Task: estimate the PET-OMAD-S (machine-learned potential) result for GaAlPSb (R3m).
Answer: bulk modulus 63 GPa

Task: estimate the EAM (force field) result for CoCuAl2 (Pmn2_1) (remark: doubtful: it relaxed to a cell whose proportions differ from the given one's by over 8%).
Answer: bulk modulus 68 GPa

Task: estimate the MACE-MPA-0 (machine-learned potential) result for PtNiGeSi (P4mm).
Answer: bulk modulus 154 GPa

Q: What does PET-OMat-S (machine-learned potential) give for Mg6SbP2As (C2/m)?
A: The bulk modulus is 50 GPa.